Simulation summary

| compound | symmetry | case | theory | largest screened d-shell local moment in the paramagnetic phase [μB] | largest instantaneous d-shell moment m<sub>inst</sub> [μB] | quasiparticle mass enhancement factor m*/m<sub>b</sub> |
|---|---|---|---|---|---|---|
| LaTi<sub>3</sub> | Cmmm, orthorhombic | on the lattice of LaSc3 | PBEsol+DMFT | 0.661 | 1.824 | 1.501 |